According to r2SCAN, a Rh$_{\mathrm{Ga}}^{×}$ center (site 3 of 3) in tetragonal Sr$_2$Rh$_3$CuGa$_4$ [P$\bar{4}$m2, #115] (supercell size: 30 atoms, reference: pure elements) has a defect formation energy of 1.39 eV.
According to HSE06, a v$_{\mathrm{Ag}}^{×}$ center in cubic CaAgRhH$_6$ [F$\bar{4}$3m, #216] (supercell size: 72 atoms, reference: pure elements) (remark: doubtful: it includes the strain energy of another functional's geometry) has a defect formation energy of 2.51 eV.
At the LAK level, a v$_{\mathrm{Cr}}^{×}$ center in cubic TiTaCr$_4$ [F$\bar{4}$3m, #216] (supercell size: 24 atoms, reference: pure elements) (remark: doubtful: it includes the strain energy of another functional's geometry) shows a defect formation energy of 2.68 eV.
At the AM05 level, a Li$_{\mathrm{Na}}^{×}$ center in rhombohedral NaLi$_2$InF$_6$ [R3, #146] (supercell size: 40 atoms, reference: pure elements) (remark: doubtful: it includes the strain energy of another functional's geometry) shows a defect formation energy of -0.23 eV.
According to LDA, a P$_{\mathrm{Al}}^{×}$ center (site 1 of 4) in tetragonal Al$_7$PSb$_6$ [I$\bar{4}$m2, #119] (supercell size: 28 atoms, reference: pure elements) (remark: doubtful: it includes the strain energy of another functional's geometry) has a defect formation energy of 1.78 eV.
According to LDA+SOC, a v$_{\mathrm{Pa}}^{×}$ center in tetragonal PaP$_2$ [P4/nmm, #129] (24-atom simulation cell, P-rich chemical potentials) (remark: doubtful: it includes the strain energy of another functional's geometry) has a defect formation energy of 2.68 eV.
According to HSE06, a neutral Ga vacancy (site 2 of 2) in CaGa4 [P-1] (25-atom cell, Ga-rich) (remark: doubtful: it includes the strain energy of another functional's geometry) has a defect formation energy of 0.79 eV.
According to PBEsol, a v$_{\mathrm{S}}^{×}$ center (next to 1 Hg and 5 Mg) in orthorhombic Mg$_3$HgS$_4$ [Cmmm, #65] (supercell size: 32 atoms, reference: pure elements) has a defect formation energy of 1.61 eV.
According to r²SCAN+SOC, a v$_{\mathrm{B}}^{×}$ center (site 2 of 2) in hexagonal Rh$_6$B$_2$Sn$_3$Bi$_2$ [P$\bar{6}$2m, #189] (supercell size: 26 atoms, reference: pure elements) has a defect formation energy of 1.66 eV.
At the r2SCAN level, a neutral Sb interstitial in Au5SiSb [P4/mmm] (28-atom cell, from the pure elements) (remark: doubtful) shows a defect formation energy of 2.63 eV.
According to PBEsol, a neutral Au-on-V antisite (site 2 of 3) in V5Au [Cmmm] (24-atom cell, Au-rich) has a defect formation energy of 0.30 eV.
At the r²SCAN+SOC level, a neutral Cu vacancy (site 1 of 2) in Pt3Cu4 [R3] (28-atom cell, Pt-rich) shows a defect formation energy of 1.13 eV.
According to r²SCAN+D3(BJ), a neutral Zn-on-Cu antisite (14-fold site) in Cu3ZnAl2 [Imma] (24-atom cell, from the pure elements) (remark: doubtful: it includes the strain energy of another functional's geometry) has a defect formation energy of 0.87 eV.
At the LAK level, a He$_{\mathrm{i}}^{×}$ center in cubic AuInSn [F$\bar{4}$3m, #216] (supercell size: 24 atoms, reference: pure elements) (remark: doubtful: it includes the strain energy of another functional's geometry) shows a defect formation energy of 0.52 eV.
According to PBEsol, a v$_{\mathrm{S}}^{×}$ center (site 4 of 6) in a sheet of TiSnS$_3$Se (supercell size: 36 atoms, reference: pure elements) has a defect formation energy of 1.49 eV.
At the r2SCAN level, a neutral Al vacancy (site 2 of 3) in Zr2CoAl8 [P4/mmm] (33-atom cell, from the pure elements) shows a defect formation energy of 1.56 eV.
At the SevenNet-0 (machine-learned potential) level, a neutral H interstitial in FeSeS [P213] (24-atom cell, from the pure elements) shows a defect formation energy of 2.01 eV.
According to PBEsol, a Ge$_{\mathrm{Pt}}^{×}$ center in orthorhombic HfPtGe [Pnma, #62] (supercell size: 24 atoms, reference: pure elements) has a defect formation energy of 2.75 eV.
According to MACE-MPA-0 (machine-learned potential), a neutral W interstitial in WMo3S2Te6 [Imm2] (24-atom cell, from the pure elements) (remark: doubtful: it includes the strain energy of another functional's geometry) has a defect formation energy of 3.02 eV.
According to PBEsol, a v$_{\mathrm{Hf}}^{×}$ center (8-fold site) in rhombohedral Hf$_3$Rh$_4$In [R$\bar{3}$m, #166] (supercell size: 32 atoms, reference: pure elements) has a defect formation energy of 2.82 eV.
According to HSE06, a v$_{\mathrm{Al}}^{×}$ center in rhombohedral Ti$_2$AlC [R3m, #160] (supercell size: 64 atoms, reference: pure elements) (remark: doubtful: it includes the strain energy of another functional's geometry) has a defect formation energy of 3.00 eV.
According to r2SCAN, a v$_{\mathrm{Cd}}^{×}$ center in orthorhombic Pb$_2$CdS$_3$ [Immm, #71] (supercell size: 30 atoms, reference: pure elements) has a defect formation energy of 2.44 eV.
According to mBEEF, a Li$_{\mathrm{i}}^{×}$ center in trigonal HfNbPtS$_6$ [P3m1, #156] (supercell size: 36 atoms, reference: pure elements) (remark: doubtful: it includes the strain energy of another functional's geometry) has a defect formation energy of -1.90 eV.
According to PBEsol, a Sr$_{\mathrm{i}}^{×}$ center in tetragonal Sr$_2$IrPt$_3$Ge$_4$ [P$\bar{4}$m2, #115] (supercell size: 30 atoms, reference: pure elements) has a defect formation energy of 4.25 eV.
At the r²SCAN+rVV10 level, a Kr$_{\mathrm{i}}^{×}$ center in trigonal CsCdTlCl$_6$ [P312, #149] (supercell size: 27 atoms, reference: pure elements) shows a defect formation energy of 0.28 eV.
At the vdW-DF2 level, a Pt$_{\mathrm{Pd}}^{×}$ center in hexagonal Ti$_2$Pt$_3$Pd$_3$ [P6$_3$/mmc, #194] (supercell size: 48 atoms, reference: pure elements) (remark: doubtful: it includes the strain energy of another functional's geometry) shows a defect formation energy of -0.13 eV.
According to PBEsol, a neutral S vacancy in BiSO [I4/mmm] (30-atom cell, from the pure elements) has a defect formation energy of 0.60 eV.
At the HSE06 level, a v$_{\mathrm{Cu}}^{×}$ center (12-fold site) in hexagonal Cu$_2$Si [P$\bar{6}$2m, #189] (27-atom simulation cell, Si-rich chemical potentials) (remark: doubtful: it includes the strain energy of another functional's geometry) shows a defect formation energy of 0.31 eV.
According to PBEsol, a neutral Mo vacancy in Ba2TiMoO6 [Fm-3m] (40-atom cell, from the pure elements) (remark: doubtful) has a defect formation energy of 3.76 eV.
According to PBEsol, a v$_{\mathrm{Te}}^{×}$ center (site 3 of 7) in monoclinic CdZn$_7$SeTe$_7$ [Pm, #6] (supercell size: 32 atoms, reference: pure elements) has a defect formation energy of 3.09 eV.
At the r²SCAN+rVV10 level, a Cu$_{\mathrm{i}}^{×}$ center in orthorhombic CuAlSnSe$_4$ [Imma, #74] (supercell size: 28 atoms, reference: pure elements) shows a defect formation energy of 0.59 eV.
According to r²SCAN+rVV10, an Y$_{\mathrm{Al}}^{×}$ center (11-fold site) in tetragonal YRhAl$_5$ [P4/mmm, #123] (supercell size: 56 atoms, reference: pure elements) (remark: doubtful) has a defect formation energy of 1.53 eV.